{"formula": "LiMn2AsO6", "sg": "P1", "case": "element: Li", "xc": "r2SCAN+U", "energy above the convex hull with all lithium removed [meV/atom]": 107}
{"formula": "CrLiMo₂O₈", "sg": "C2/m", "case": "element: Li", "xc": "r2SCAN+U", "energy above the convex hull with all lithium removed [meV/atom]": 82}
{"formula": "LiO₅V₂", "sg": "P1", "case": "element: Li", "xc": "r2SCAN+U", "energy above the convex hull with all lithium removed [meV/atom]": 12}
{"formula": "Co₂Li₂O₁₂S₃", "sg": "Fmm2", "case": "element: Li", "xc": "r2SCAN+U", "energy above the convex hull with all lithium removed [meV/atom]": 44}
{"formula": "Co₂Li₃O₁₁P₃", "sg": "P1", "case": "element: Li", "xc": "r2SCAN+U", "energy above the convex hull with all lithium removed [meV/atom]": 90}
{"formula": "F₇LiMgV", "sg": "C2", "case": "element: Li", "xc": "r2SCAN+U", "energy above the convex hull with all lithium removed [meV/atom]": 89}
{"formula": "LiMnO₄P", "sg": "Cmcm", "case": "element: Li", "xc": "r2SCAN+U", "energy above the convex hull with all lithium removed [meV/atom]": -47}
{"formula": "LiFeSiO4", "sg": "Pc", "case": "element: Li", "xc": "r2SCAN+U", "energy above the convex hull with all lithium removed [meV/atom]": 326}
{"formula": "Al₂Cr₃LiO₈", "sg": "R3m", "case": "element: Li", "xc": "r2SCAN+U", "energy above the convex hull with all lithium removed [meV/atom]": 128}
{"formula": "LiMn₃O₆", "sg": "C2/m", "case": "element: Li", "xc": "r2SCAN+U", "energy above the convex hull with all lithium removed [meV/atom]": 52}
{"formula": "Fe₂Li₃O₁₂P₃", "sg": "R3̄", "case": "element: Li", "xc": "r2SCAN+U", "energy above the convex hull with all lithium removed [meV/atom]": 177}
{"formula": "FeLiO₄Ti", "sg": "Imma", "case": "element: Li", "xc": "r2SCAN+U", "energy above the convex hull with all lithium removed [meV/atom]": 267}
{"formula": "F₁₂Li₅Mn₃", "sg": "P1", "case": "element: Li", "xc": "r2SCAN+U", "energy above the convex hull with all lithium removed [meV/atom]": 112}
{"formula": "Cl₆LiNiRh", "sg": "R3", "case": "element: Li", "xc": "r²SCAN", "energy above the convex hull with all lithium removed [meV/atom]": 25}
{"formula": "C₂CrLiO₆", "sg": "R3̄", "case": "element: Li", "xc": "r2SCAN+U", "energy above the convex hull with all lithium removed [meV/atom]": 109}
{"formula": "Fe₂Li₂Mn₃O₁₀", "sg": "Cm", "case": "element: Li", "xc": "r2SCAN+U", "energy above the convex hull with all lithium removed [meV/atom]": 113}
{"formula": "LiNiO₈ScV₂", "sg": "Cm", "case": "element: Li", "xc": "r2SCAN+U", "energy above the convex hull with all lithium removed [meV/atom]": 78}
{"formula": "LiVSi2O6", "sg": "C2/c", "case": "element: Li", "xc": "r2SCAN+U", "energy above the convex hull with all lithium removed [meV/atom]": 61}
{"formula": "GeLiO₄Rh", "sg": "Imma", "case": "element: Li", "xc": "r²SCAN", "energy above the convex hull with all lithium removed [meV/atom]": 213}